Computed values

With HSE06, we obtain for PbIn₂S₄ in Pnma, no. 62 an electronic dielectric constant of 8.67, an optical refractive index of 2.94, a birefringence of 0.008, a below-gap reflectance of 0.243 and an electronic polarizability α_e of 27.1 Å³ per formula unit.

With HSE06, we obtain for Sr₂MnMoN₄ in Pmmn, no. 59 an electronic dielectric constant of 6.13, an optical refractive index of 2.48, a birefringence of 0.245, a below-gap reflectance of 0.180 and an electronic polarizability α_e of 19.1 Å³ per formula unit.

Calculations on TmAgSe2 in P212121 with HSE06 yield an electronic dielectric constant of 7.21, an optical refractive index of 2.68, a birefringence of 0.113, a below-gap reflectance of 0.209 and an electronic polarizability α_e of 15.5 Å³ per formula unit.

With HSE06, we obtain for BiScO3 in Pnma an electronic dielectric constant of 4.92, an optical refractive index of 2.22, a birefringence of 0.096, a below-gap reflectance of 0.143 and an electronic polarizability α_e of 9.32 Å³ per formula unit.

With HSE06, we obtain for YCuO₃ in Pbcm, no. 57 an electronic dielectric constant of 5.23, an optical refractive index of 2.29, a birefringence of 0.562, a below-gap reflectance of 0.153 and an electronic polarizability α_e of 8.43 Å³ per formula unit.

Calculations on BiScS₂ in P1, no. 1 with r2SCAN and r2SCAN+rVV10 yield an electronic dielectric constant of 10.3, an ε_ionic of 10.7, an optical refractive index of 3.22, a birefringence of 0.578, a below-gap reflectance of 0.276 and an electronic polarizability α_e of 18.1 Å³ per formula unit.

With r2SCAN+rVV10 and HSE06, we obtain for NaGdCl₄ in P1̄, no. 2 an electronic dielectric constant of 2.97, an ε_ionic of 4.39, an optical refractive index of 1.72, a birefringence of 0.058, a below-gap reflectance of 0.070 and an electronic polarizability α_e of 14.1 Å³ per formula unit.

With r2SCAN, we obtain for SrCa₂O₃ in P3̄m1, no. 164 an electronic dielectric constant of 3.54, an ε_ionic of 11.7, an optical refractive index of 1.88, a birefringence of 0.001, a below-gap reflectance of 0.093 and an electronic polarizability α_e of 9.76 Å³ per formula unit.

With r2SCAN, we obtain for AgAl(SO₄)₂ in C2/m, no. 12 an electronic dielectric constant of 2.68, an ε_ionic of 4.85, an optical refractive index of 1.64, a birefringence of 0.024, a below-gap reflectance of 0.058 and an electronic polarizability α_e of 12.4 Å³ per formula unit.

With HSE06, we obtain for K₂PbBe₂F₈ in R3̄m, no. 166 an electronic dielectric constant of 2.23, an optical refractive index of 1.49, a birefringence of 0.002, a below-gap reflectance of 0.039 and an electronic polarizability α_e of 12.0 Å³ per formula unit.

Calculations on MgMn₂S₄ in P2/m, no. 10 with HSE06 yield an electronic dielectric constant of 9.48, an optical refractive index of 3.08, a birefringence of 0.841, a below-gap reflectance of 0.260 and an electronic polarizability α_e of 23.0 Å³ per formula unit.

In the lab, V2O5 (Pmmn) shows an electronic permittivity of 4 and a refractive index of 2.42. With r2SCAN and r2SCAN+rVV10, we obtain for shcherbinaite (vanadia) an electronic dielectric constant of 5.26, an ε_ionic of 12.9, an optical refractive index of 2.29, a birefringence of 0.507, a below-gap reflectance of 0.154 and an electronic polarizability α_e of 12.1 Å³ per formula unit.